Simulation summary

orthorhombic Au4In4Sr3 (space group No. 71) / r2SCAN / average Bader volume of Sr 19.7 Å^3 / average Bader volume of Au 31.5 Å^3 / average Bader volume of In 23.9 Å^3
monoclinic Au2Ge2PtSn2 (space group No. 12) / r2SCAN / Sn 5p electron count per atom (filled states) 2.4 / EF-referenced center of mass of the occupied Sn 5p partial DOS -3.77 eV / Ge 4s electron count per atom (filled states) 1.6 / EF-referenced center of mass of the occupied Ge 4s partial DOS -8.52 eV / Ge 4p electron count per atom (filled states) 2.8 / EF-referenced center of mass of the occupied Ge 4p partial DOS -3.44 eV
tetragonal Na2O4RbSb (space group No. 121) / HSE06 / calculated lowest direct bandgap 4.50 eV / calculated Eg (with SOC) 4.48 eV / calculated Eg^dir (with SOC) 4.48 eV
monoclinic Co3Fe (space group No. 10) / r2SCAN / mean net atomic charge of Fe from Bader analysis 0.23 e / mean net atomic charge of Co from Bader analysis -0.08 e